Crystal & Symmetry & Functional & Result \\
\hline
orthorhombic Ac3 Ag1 Hg2 & Cmmm & DFT-r2SCAN & interband part of Im ε(ω) at a photon energy of 0.5 eV 56; interband part of Im ε(ω) at a photon energy of 0.75 eV 33; interband part of Im ε(ω) at a photon energy of 1 eV 31; interband part of Im ε(ω) at a photon energy of 1.25 eV 32; interband part of Im ε(ω) at a photon energy of 1.5 eV 27; interband part of Im ε(ω) at a photon energy of 2 eV 21 \\
monoclinic Ca1 La2 Sc1 Se4 & P2/m & r2SCAN+rVV10 & interband part of Im ε(ω) at a photon energy of 0.5 eV 30; interband part of Im ε(ω) at a photon energy of 0.75 eV 7.7; interband part of Im ε(ω) at a photon energy of 1 eV 2.9; interband part of Im ε(ω) at a photon energy of 1.25 eV 2.1; interband part of Im ε(ω) at a photon energy of 1.5 eV 2.1; interband part of Im ε(ω) at a photon energy of 2 eV 2.0 \\
trigonal Ag3 Mg1 Zn8 & P3m1 & DFT-r2SCAN & interband part of Im ε(ω) at a photon energy of 0.5 eV 60; interband part of Im ε(ω) at a photon energy of 0.75 eV 46; interband part of Im ε(ω) at a photon energy of 1 eV 46; interband part of Im ε(ω) at a photon energy of 1.25 eV 39; interband part of Im ε(ω) at a photon energy of 1.5 eV 42; interband part of Im ε(ω) at a photon energy of 2 eV 32 \\
trigonal Cu1 Ni2 Zn6 & P$\bar{3}$m1 & DFT-r2SCAN & interband part of Im ε(ω) at a photon energy of 3 eV 16; interband part of Im ε(ω) at a photon energy of 5 eV 8.5 \\
Sc2Ni5B4 & C2 & DFT-r2SCAN & interband part of Im ε(ω) at a photon energy of 0.5 eV 82; interband part of Im ε(ω) at a photon energy of 0.75 eV 36; interband part of Im ε(ω) at a photon energy of 1 eV 32; interband part of Im ε(ω) at a photon energy of 1.25 eV 28; interband part of Im ε(ω) at a photon energy of 1.5 eV 23; interband part of Im ε(ω) at a photon energy of 2 eV 20 \\
tetragonal As2 In1 Pd7 Te2 & I4/mmm & DFT-r2SCAN & interband part of Im ε(ω) at a photon energy of 3 eV 8.6; interband part of Im ε(ω) at a photon energy of 5 eV 4.6 \\
orthorhombic Ba1 Rh1 Sb2 & Cmcm & r2SCAN+rVV10 & interband part of Im ε(ω) at a photon energy of 0.5 eV 44; interband part of Im ε(ω) at a photon energy of 0.75 eV 33; interband part of Im ε(ω) at a photon energy of 1 eV 20; interband part of Im ε(ω) at a photon energy of 1.25 eV 16; interband part of Im ε(ω) at a photon energy of 1.5 eV 14; interband part of Im ε(ω) at a photon energy of 2 eV 14 \\
monoclinic Bi1 O1 P1 Sc3 & P2$_{1}$/m & DFT-r2SCAN & interband part of Im ε(ω) at a photon energy of 0.5 eV 20; interband part of Im ε(ω) at a photon energy of 0.75 eV 13; interband part of Im ε(ω) at a photon energy of 1 eV 8.2; interband part of Im ε(ω) at a photon energy of 1.25 eV 5.8; interband part of Im ε(ω) at a photon energy of 1.5 eV 5.8; interband part of Im ε(ω) at a photon energy of 2 eV 9.7 \\
cubic Bi1 Pd4 Sr1 & F$\bar{4}$3m & DFT-r2SCAN & interband part of Im ε(ω) at a photon energy of 0.5 eV 111; interband part of Im ε(ω) at a photon energy of 0.75 eV 43; interband part of Im ε(ω) at a photon energy of 1 eV 27; interband part of Im ε(ω) at a photon energy of 1.25 eV 24; interband part of Im ε(ω) at a photon energy of 1.5 eV 22; interband part of Im ε(ω) at a photon energy of 2 eV 17 \\
tetragonal La2 Rh2 Y1 & P4/mbm & DFT-r2SCAN & interband part of Im ε(ω) at a photon energy of 0.5 eV 37; interband part of Im ε(ω) at a photon energy of 0.75 eV 45; interband part of Im ε(ω) at a photon energy of 1 eV 47; interband part of Im ε(ω) at a photon energy of 1.25 eV 35; interband part of Im ε(ω) at a photon energy of 1.5 eV 27; interband part of Im ε(ω) at a photon energy of 2 eV 27 \\
orthorhombic Ge1 Mn1 Ni2 & Cmcm & DFT-r2SCAN & interband part of Im ε(ω) at a photon energy of 3 eV 13; interband part of Im ε(ω) at a photon energy of 5 eV 9.2 \\
tetragonal Cu5 Fe1 Ga2 & P4/mmm & DFT-r2SCAN & interband part of Im ε(ω) at a photon energy of 0.5 eV 30; interband part of Im ε(ω) at a photon energy of 0.75 eV 26; interband part of Im ε(ω) at a photon energy of 1 eV 24; interband part of Im ε(ω) at a photon energy of 1.25 eV 28; interband part of Im ε(ω) at a photon energy of 1.5 eV 26; interband part of Im ε(ω) at a photon energy of 2 eV 16 \\
cubic Au1 Ba1 Sr3 & Pm$\bar{3}$m & DFT-r2SCAN & interband part of Im ε(ω) at a photon energy of 0.5 eV 47; interband part of Im ε(ω) at a photon energy of 0.75 eV 40; interband part of Im ε(ω) at a photon energy of 1 eV 26; interband part of Im ε(ω) at a photon energy of 1.25 eV 14; interband part of Im ε(ω) at a photon energy of 1.5 eV 14; interband part of Im ε(ω) at a photon energy of 2 eV 8.6 \\
orthorhombic Ca2 P2 Pt1 Rh1 & Pmc2$_{1}$ & DFT-r2SCAN & interband part of Im ε(ω) at a photon energy of 3 eV 9.3; interband part of Im ε(ω) at a photon energy of 5 eV 5.7 \\
KMo3Se3 & P63/m & DFT-r2SCAN & interband part of Im ε(ω) at a photon energy of 3 eV 14; interband part of Im ε(ω) at a photon energy of 5 eV 10 \\
trigonal Ba1 O6 Ta1 Te1 & P$\bar{3}$1c & DFT-r2SCAN & interband part of Im ε(ω) at a photon energy of 0.5 eV 0.00; interband part of Im ε(ω) at a photon energy of 0.75 eV 0.00; interband part of Im ε(ω) at a photon energy of 1 eV 0.00; interband part of Im ε(ω) at a photon energy of 1.25 eV 0.00; interband part of Im ε(ω) at a photon energy of 1.5 eV 0.00; interband part of Im ε(ω) at a photon energy of 2 eV 0.00 \\